Zr diffusing along a symmetric Σ5 (310)[001] tilt boundary in BCC molybdenum; DFT-PBEsol (remark: the same calculation in r2SCAN missed its lab check; may depend on the cell's width); activation energy Q for diffusion parallel to [001], incl. any defect formation: 2.87 eV; minimum activation energy over directions, referenced to bulk diffusion: -1.30 eV; minimum Qgb plus segregation energy, relative to lattice diffusion: -1.74 eV
Ge diffusion in bulk hcp Ru; RPBE (remark: the same calculation in r2SCAN missed its lab check); sum of migration energy and any defect formation energy: 4.16 eV
Ni diffusion along the Σ11 (113)[1-10] symmetric tilt grain boundary in fcc Rh; RPBE (remark: the same calculation in r2SCAN missed its lab check); activation energy Q for diffusion parallel to [1-10], incl. any defect formation: 2.29 eV; activation energy Q for diffusion parallel to [33-2], incl. any defect formation: 2.87 eV; minimum activation energy over directions, referenced to bulk diffusion: -0.90 eV; minimum Qgb plus segregation energy, relative to lattice diffusion: -0.98 eV
Ir self-diffusion along the Σ11 (113)[1-10] symmetric tilt grain boundary in fcc Ir; RPBE (remark: the same calculation in r2SCAN missed its lab check); activation energy Q for diffusion parallel to [1-10], incl. any defect formation: 2.40 eV; activation energy Q for diffusion parallel to [33-2], incl. any defect formation: 3.54 eV; minimum activation energy over directions, referenced to bulk diffusion: -1.66 eV